At the LDA level, a tin-on-cobalt substitution (Sn(Co)) in Co8PdS8 (I4/mmm, tetragonal) (site fraction 1/16) (remark: doubtful: it includes the strain energy of another functional's geometry) shows a substitution energy of 3.6 eV.
At the r2SCAN level, NaBa2Sr2Ta3O12 (Fmmm, orthorhombic) shows a volume of 14 Å³/atom.
At the r2SCAN level, Ta3NbN4O4 (Cm, monoclinic) shows an energy of mixing from TaNO and NbNO in the C2/m structure of 4.278 meV/atom.
According to TM, Mn2CuCoSe4 (P-42m) (remark: doubtful) has a density of states within about 0.4 eV of the Fermi level of 0.371 states/eV per atom, a spin polarisation near the Fermi level of 91.72 % and a largest spin moment on one atom of 3.713 μB.
At the PET-OMAD-S (machine-learned potential) level, the (10-10) surface of LaCuGa (P-62m, hexagonal) (film 18.2 angstroms in thickness) shows a surface energy of 1.0 J/m2.
At the r2SCAN level, Se substituting for Sb in Al2AsSb (C2/m) (1 in 18) (remark: doubtful: it includes the strain energy of another functional's geometry) shows a substitution energy of -1.5 eV.
According to SCAN, SrBi2HfS6 (R3) (remark: doubtful: it includes the strain energy of another functional's geometry) has an energy of formation of -1.2 eV/atom.
According to PBEsol, a neutral vacancy on the antimony sublattice (V(Sb)) (site 3 of 3) in In5GaSb6 (P1, triclinic) (relative to the pure elements, supercell of 36 atoms) (remark: doubtful) has a defect formation energy of 2.2 eV.
According to TPSS, Mo substituting for Mg in antifluorite Mg2Ge (Fm-3m) (1 in 32) (remark: doubtful: the moment doesn't fit the electron count, so bands are partly filled on this k-mesh) has a net spin moment of the cell of 3.778 μB and a largest spin moment on one atom of 2.240 μB.
According to HSE06, an iron-on-platinum substitution (Fe(Pt)) in BaMgPt2Al (I-4m2, tetragonal) (site fraction 1/10) (remark: doubtful: it includes the strain energy of another functional's geometry) has a substitution energy of 2.9 eV.
At the HSE06 level, a neutral vacancy on the magnesium sublattice (V(Mg)) in MgLaNi2Ga2 (P-3m1, trigonal) (relative to the pure elements, supercell of 24 atoms) (remark: doubtful: it includes the strain energy of another functional's geometry) shows a defect formation energy of 2.1 eV.
According to PET-OMat-S (machine-learned potential), BiSb7P6Se2 (Cm) has a volume of 26 Å³/atom.
At the SevenNet-0 (machine-learned potential) level, a neutral vacancy on the fluorine sublattice (V(F)) in AgCuF6 (P312, trigonal) (relative to the pure elements, supercell of 24 atoms) shows a defect formation energy of 0.7 eV.
At the r2SCAN+SOC level, a neutral vacancy on the antimony sublattice (V(Sb)) in AuNiSb (F-43m, cubic) (24-atom supercell) shows a density of states within about 0.4 eV of the Fermi level of 0.597 states/eV per atom.
At the r2SCAN+D3(BJ)-ATM level, Ba2In2O5 (C2/m, monoclinic) shows an energy of formation of -2.3 eV/atom.
According to HSEsol, the (10-11) surface of AlB2-type MgB2 (P6/mmm, hexagonal) (film 6.3 angstroms in thickness) has a density of states within about 0.2 eV of the Fermi level of 0.285 states/eV per atom.
According to HSE06, the (11-20) surface of Zn4SSe2Te (R3m) (4.0 Å film) has an ionization energy of 6.4 eV.
At the mTASK level, Fe11Si5 (Pm-3m, cubic) shows a density of states within about 0.4 eV of the Fermi level of 0.630 states/eV per atom, a spin polarisation near the Fermi level of -55.61 % and a largest spin moment on one atom of 2.723 μB.
According to LDA, a neutral vacancy on the lithium sublattice (V(Li)) in tetragonal antiperovskite Li2HOCl (40-atom supercell) has a net spin moment of the cell of 0.956 μB and a largest spin moment on one atom of 0.181 μB.
According to rVV10, an antimony-on-tellurium substitution (Sb(Te)) (site 1 of 4) in WTiMo2Te8 (P-6m2, hexagonal) (site fraction 1/24) has a density of states within about 0.4 eV of the Fermi level of 0.403 states/eV per atom.
At the r2SCAN level, the (010) surface of La2CuSi2 (C2/m) (6.3 Å film) shows a mean distance to the nearest neighbour of 2.623 Å, a distance between the film's outermost nuclei of 4.381 Å and a shortest distance between two atoms of 2.318 Å.
At the HSE06 level, a neutral vacancy on the scandium sublattice (V(Sc)) (14-fold site) in Sc3PdO (Cmcm, orthorhombic) (relative to the pure elements, supercell of 30 atoms) (remark: doubtful: it includes the strain energy of another functional's geometry) shows a defect formation energy of 2.3 eV.
According to HSE06, a copper-on-cobalt substitution (Cu(Co)) in Hf2MnCo3 (R-3m, rhombohedral) (site fraction 1/12) has a density of states within about 0.4 eV of the Fermi level of 0.440 states/eV per atom, a spin polarisation near the Fermi level of -4.66 %, a net spin moment of the cell of 23.11 μB and a largest spin moment on one atom of 3.442 μB.
According to PBEsol, Sr2Cu3Al6 (P-62m) has a bulk modulus of 66 GPa.